Calculated properties

Calculations on Cl2 (one molecule) on hexagonal bilayer SiO2 (free-standing, no defects) with r2SCAN+rVV10 (remark: r2SCAN+rVV10 missed its lab check on the few such cases measured) yield an energy relative to the free gas (at the transition state for passing through) of 1.50 eV, an adsorption energy (in its physisorption well, negative if bound) of -0.227 eV, an energy relative to the free gas (in its well within the opening) of 0.86 eV, a barrier to pass through the sheet from its physisorption well of 1.73 eV and a barrier from its well within the opening to the highest point of its way through of 0.64 eV.

Calculations on a surface Ni atom (bonded to 6 Al and 4 Ni, and to I of the adsorbate; 0.1 Å below the adsorbate-free surface's top heavy atom; one of 2 alike) beside reacted HI (split into I (on Al and Ni) and H (on Ni)) on clean NiAl(110) slab (adsorbate coverage of 1.08 per nm²) with r2SCAN on r2SCAN+rVV10 geometries (remark: other products may be lower) yield a Bader charge of Ni (ground state) of -1.48 e and a Bader charge of Ni (with the core hole, counting its charge) of -0.67 e.